First-principles data

| Crystal | System | Theory | Remark | Result |
|---|---|---|---|---|
| amorphous oxide of Ga and Zn in the atomic ratio 2:1 | O atom (neighbours Ga at 1.83 Å (which has 4 O), Ga at 1.84 Å (5 O), Zn at 2.16 Å (6 O)), defect-free, quenched sample 1, 1 eV broadening, energy scale calibrated to ZnO's measured peak | r²SCAN with a full core hole | such values missed their lab check; a learned potential made the glass | O K-edge onset energy (σ = 0.25 Mb) 532.55 eV; E_centroid (O K-edge XAS, 528–548 eV) 538.94 eV; X-ray absorption peak energy E_p (O K edge, 1st of 3 peaks) 534.5 eV; O K-edge absorption peak energy (2nd of 3 peaks) 538.9 eV; E_peak (O K-edge absorption, peak 3 of 3) 545.9 eV |
| amorphous Ga-Zn oxide (Ga:Zn = 1:5) | O atom (neighbours Ga at 1.79 Å (which has 4 O), Ga at 1.83 Å (4 O), Zn at 2.12 Å (5 O)), defect-free, quenched sample 5, 1 eV broadening, energy scale calibrated to ZnO's measured peak | LAK with a full core hole on r²SCAN geometries | such values missed their lab check; a learned potential made the glass | O K-edge onset energy (σ = 0.25 Mb) 532.15 eV; E_centroid (O K-edge XAS, 528–548 eV) 538.87 eV; X-ray absorption peak energy E_p (O K edge, 1st of 3 peaks) 534.3 eV; O K-edge absorption peak energy (2nd of 3 peaks) 537.8 eV; E_peak (O K-edge absorption, peak 3 of 3) 546.1 eV |
| Ga₂O₃ in the amorphous state | O atom (neighbours Ga at 1.86 Å (which has 4 O), Ga at 1.87 Å (4 O), Ga at 1.92 Å (4 O); 2.36 Å from the defect) at an O vacancy (charge 0; the missing O was bonded to 3 Ga; nearest metals Ga at 1.6 Å, Ga at 1.8 Å, Ga at 2.1 Å, Ga at 3.1 Å and Ga at 3.3 Å), 1 eV broadening, energy scale calibrated to ZnO's measured peak | r²SCAN with a full core hole | such values missed their lab check; a learned potential made the glass | O K-edge onset energy (σ = 0.25 Mb) 532.28 eV; E_centroid (O K-edge XAS, 528–548 eV) 538.96 eV; X-ray absorption peak energy E_p (O K edge, 1st of 4 peaks) 533.3 eV; O K-edge absorption peak energy (2nd of 4 peaks) 537.1 eV; E_peak (O K-edge absorption, peak 3 of 4) 539.9 eV; 4th peak energy in O K-XANES (of 4 peaks) 542.8 eV |
| amorphous oxide of In and Ga in the atomic ratio 1:2 | O atom (neighbours Ga at 1.80 Å (which has 4 O), Ga at 1.87 Å (5 O), In at 2.19 Å (6 O); 2.49 Å from the defect) at an O vacancy (charge +2; the missing O was bonded to 2 In and 2 Ga; nearest metals In at 2.1 Å, Ga at 2.4 Å, Ga at 2.5 Å, In at 2.5 Å and Ga at 3.6 Å), 1 eV broadening, energy scale calibrated to ZnO's measured peak | r²SCAN with a full core hole | such values missed their lab check; a learned potential made the glass | O K-edge onset energy (σ = 0.25 Mb) 532.17 eV; E_centroid (O K-edge XAS, 528–548 eV) 538.77 eV; X-ray absorption peak energy E_p (O K edge, 1st of 4 peaks) 533.4 eV; O K-edge absorption peak energy (2nd of 4 peaks) 535.0 eV; E_peak (O K-edge absorption, peak 3 of 4) 540.0 eV; 4th peak energy in O K-XANES (of 4 peaks) 547.2 eV |
| amorphous In-Ga-Zn oxide (In:Ga:Zn = 1:3:6) | O atom (of a hydroxyl; neighbours Zn at 2.01 Å (which has 4 O), Zn at 2.01 Å (4 O), Ga at 2.03 Å (5 O); H at 0.997 Å; 1.0 Å from the defect) at interstitial H (charge +1; as a hydroxyl; nearest metals Zn at 2.3 Å, Zn at 2.4 Å, Ga at 2.5 Å, Zn at 2.6 Å and Ga at 2.7 Å), 1 eV broadening, energy scale calibrated to ZnO's measured peak | r²SCAN with half a core hole | such values missed their lab check; a learned potential made the glass | O K-edge onset energy (σ = 0.25 Mb) 533.95 eV; E_centroid (O K-edge XAS, 528–548 eV) 540.67 eV; X-ray absorption peak energy E_p (O K edge, 1st of 2 peaks) 536.7 eV; O K-edge absorption peak energy (2nd of 2 peaks) 540.7 eV |
| amorphous oxide of In and Ga in the atomic ratio 3:1 | O atom (neighbours Ga at 1.85 Å (which has 5 O), In at 2.05 Å (5 O), In at 2.12 Å (5 O); 2.39 Å from the defect) at an O vacancy (charge +2; the missing O was bonded to 3 In and 1 Ga; nearest metals In at 2.2 Å, Ga at 2.2 Å, In at 2.3 Å, In at 2.5 Å and In at 3.3 Å), 1 eV broadening, energy scale calibrated to ZnO's measured peak | LAK with a full core hole on r²SCAN geometries | such values missed their lab check; a learned potential made the glass; the structure isn't a minimum in HSE06 | O K-edge onset energy (σ = 0.25 Mb) 531.50 eV; E_centroid (O K-edge XAS, 528–548 eV) 539.02 eV; X-ray absorption peak energy E_p (O K edge, 1st of 5 peaks) 533.8 eV; O K-edge absorption peak energy (2nd of 5 peaks) 536.5 eV; E_peak (O K-edge absorption, peak 3 of 5) 538.7 eV; 4th peak energy in O K-XANES (of 5 peaks) 542.4 eV |
| amorphous oxide of In and Zn in the atomic ratio 1:2 | O atom (neighbours Zn at 2.00 Å (which has 4 O), Zn at 2.05 Å (4 O), In at 2.20 Å (6 O), In at 2.22 Å (5 O)), defect-free, quenched sample 7, 1 eV broadening, energy scale calibrated to ZnO's measured peak | LAK with a full core hole on r²SCAN geometries | such values missed their lab check; a learned potential made the glass | O K-edge onset energy (σ = 0.25 Mb) 531.52 eV; E_centroid (O K-edge XAS, 528–548 eV) 538.41 eV; X-ray absorption peak energy E_p (O K edge, 1st of 3 peaks) 534.3 eV; O K-edge absorption peak energy (2nd of 3 peaks) 538.3 eV; E_peak (O K-edge absorption, peak 3 of 3) 541.2 eV |
| amorphous oxide of In and Ga in the atomic ratio 1:5 | O atom (neighbours Ga at 1.82 Å (which has 4 O), Ga at 1.97 Å (5 O), In at 2.19 Å (5 O)), defect-free, quenched sample 4, 1 eV broadening, energy scale calibrated to ZnO's measured peak | r²SCAN with a full core hole | such values missed their lab check; a learned potential made the glass | O K-edge onset energy (σ = 0.25 Mb) 531.97 eV; E_centroid (O K-edge XAS, 528–548 eV) 538.35 eV; X-ray absorption peak energy E_p (O K edge, 1st of 4 peaks) 533.1 eV; O K-edge absorption peak energy (2nd of 4 peaks) 535.4 eV; E_peak (O K-edge absorption, peak 3 of 4) 539.7 eV; 4th peak energy in O K-XANES (of 4 peaks) 544.0 eV |